| crystal | space group | case | functional | remark | result |
|---|---|---|---|---|---|
| zinc-blende CdTe | F-43m | Sc on Cd's site, charge +1, atom: Te with 1 Sc at 2.81 Å and 3 Cd at 2.90 Å, 2.8 Å from the defect | PBEsol ΔSCF on r2SCAN geometries | such values missed their lab check, which had only other elements | ΔE_B(Te 3d) relative to the perfect crystal 0.32 eV |
| diamond cubic Si | - | Pt_Si-Te_Si associate, charge +2, atom: Te with 3 Si at 2.57 to 2.59 Å and 1 Pt at 2.59 Å, part of the defect | r2SCAN ΔSCF | such values missed their lab check, which had only other elements; one k-point can split like atoms by about 0.3 eV | Te 3d core-level shift with respect to Te_Si in the +2 charge state -0.54 eV; Te 3d initial-state CLS vs. Te_Si (q = +2) -0.57 eV; final-state contribution to the Te 3d core-level shift relative to Te on the Si site in charge state +2 0.03 eV |